Computed values

Cu2ZnGeTe2S2 (C2) by HSE => E_f -0.41 eV atom⁻¹
wurtzite-stannite Cu2ZnGeS4 (Pmn21) by r2SCAN+rVV10 => shear modulus 37 GPa, elastic modulus 97 GPa
Y2MoRu3 (P63/mmc), spin-orbit: if heavy by r²SCAN => electrical resistivity of a square nanowire 8 nm wide at 300 K (r2SCAN, with any SOC correction) 41.6 uOhm cm
α-boron (#166) by r²SCAN => r2SCAN-BTE κl ∥ a at 300 K 88.76 W/m·K, κ_lat,b (300 K, BTE, r2SCAN) 88.76 W/m·K, κph ∥ c (300 K, BTE, r2SCAN) 172.01 W/m·K, MFP below which phonons contribute 50% of κ_lat at 300 K (r²SCAN, BTE) 253.8 nm, isotopically pure average lattice thermal conductivity at 300 K (r2SCAN, BTE) 136.02 W/m·K, four-phonon scattering rate of heat-carrying phonons normalized to their total rate at 300 K (Boltzmann equation, r2SCAN functional) 1.4 %; vs experimental value: B (phase not stated): thermal conductivity = 27 W/(m K) (near room temperature); B (β, R-3m): thermal conductivity = 0.27 W/(cm K), or 27 W/(m K) (single crystal, 290 K, averaged over crystal directions)
SrTiGeO5 (#14) by r²SCAN => r2SCAN-BTE κl ∥ a at 300 K 4.45 W/m·K, κ_lat,b (300 K, BTE, r2SCAN) 3.73 W/m·K, κph ∥ c (300 K, BTE, r2SCAN) 3.27 W/m·K, MFP below which phonons contribute 50% of κ_lat at 300 K (r²SCAN, BTE) 15.8 nm, isotopically pure average lattice thermal conductivity at 300 K (r2SCAN, BTE) 4.00 W/m·K, four-phonon scattering rate of heat-carrying phonons normalized to their total rate at 300 K (Boltzmann equation, r2SCAN functional) 6.9 %
In3CrO6 (R-3) by r²SCAN => MFP below which phonons contribute 50% of κ_lat at 300 K (r²SCAN, BTE) 149.6 nm, four-phonon scattering rate of heat-carrying phonons normalized to their total rate at 300 K (Boltzmann equation, r2SCAN functional) 3.2 %, r2SCAN isotope effect P = (κ_pure − κ_nat)/κ_nat on the lattice thermal conductivity at 300 K 0.1 %
Al2WO6 (P42/mnm), temperature: 300 by Boltzmann equation in r2SCAN => BTE-calculated mean phonon thermal conductivity κph at 300 K using the r²SCAN functional 13.84 W/m·K, lattice thermal conductivity along the least conductive direction at 300 K (BTE, r2SCAN) 12.35 W/m·K, highest-to-lowest directional ratio of lattice thermal conductivity κl at 300 K obtained by solving the BTE with r2SCAN force constants 1.18, mean fractional phonon linewidth ⟨Γ/ω⟩ at T = 300 K from r²SCAN 1.5 %, wave-like tunneling fraction of the lattice thermal conductivity at 300 K from the Boltzmann transport equation with r2SCAN 4.24 %
Ag2HgSiSe2S2 (Pmn21), (120) surface by r²SCAN => surface energy 0.19 J m⁻²
Li2CdSnS4 (Pmn21) by HSE => theoretical band gap 3.06 eV; vs experimental value: band gap = 3.26 eV (orthorhombic)
Rb2WO4 (C2/m) by HSE => theoretical band gap 6.17 eV
Ti2VO5(100) (#15) by r2SCAN+U => surface energy 1.29 J m⁻²
ThRu (Cmcm) by r²SCAN => E_f -0.54 eV atom⁻¹; vs experimental value: formation enthalpy = -121.8 kJ/mol (orthorhombic, 298 K)
Li3Zn2SbO6 (#12) by HSE => E_f -1.75 eV atom⁻¹
CoSn(BO3)2 (#148) by Boltzmann equation in r2SCAN+U (remark: without scattering by spins) => κL,max/κL,min at 300 K from the r²SCAN+U phonon BTE 1.31, lattice thermal conductivity along the least conductive direction at 300 K (BTE, r2SCAN+U) 12.53 W/m·K, mean phonon thermal conductivity κph at 300 K calculated using r2SCAN with a Hubbard U correction 15.13 W/m·K
Li2Mg3Si2 (#160) by r²SCAN => r2SCAN-BTE κl ∥ a at 300 K 3.26 W/m·K, κ_lat,b (300 K, BTE, r2SCAN) 3.26 W/m·K, κph ∥ c (300 K, BTE, r2SCAN) 3.56 W/m·K, MFP below which phonons contribute 50% of κ_lat at 300 K (r²SCAN, BTE) 25.3 nm, isotopically pure average lattice thermal conductivity at 300 K (r2SCAN, BTE) 3.40 W/m·K, four-phonon scattering rate of heat-carrying phonons normalized to their total rate at 300 K (Boltzmann equation, r2SCAN functional) 8.2 %
Hf3CAs (#63) by r²SCAN => shear modulus 104 GPa, elastic modulus 260 GPa